First-principles data

AgGaP2S6 monolayer, CuInP2S6 structure type, relaxed from a polar start
functional: DFT-LDA
remark: the same calculation in r2SCAN+rVV10 missed its lab check; it has no polar well
upward off-centering of the mobile cation from the layer center: 0.000 angstrom

AgSbP2Se6 monolayer, CuInP2S6 structure type, relaxed from a polar start, dipole pointing down
functional: DFT (PBEsol)
remark: the same calculation in r2SCAN+rVV10 missed its lab check
upward off-centering of the mobile cation from the layer center: 0.512 angstrom

CuAlP2Se6 monolayer, CuInP2S6 structure type, relaxed from a polar start, dipole pointing up
functional: r2SCAN meta-GGA
remark: the same calculation in r2SCAN+rVV10 missed its lab check; another form is lower than the polar one
upward off-centering of the mobile cation from the layer center: 1.237 angstrom

CuGaP2S6 monolayer, CuInP2S6 structure type, relaxed from a polar start, dipole pointing up
functional: DFT (PBEsol)
remark: the same calculation in r2SCAN+rVV10 missed its lab check; another form is lower than the polar one
upward off-centering of the mobile cation from the layer center: 1.329 angstrom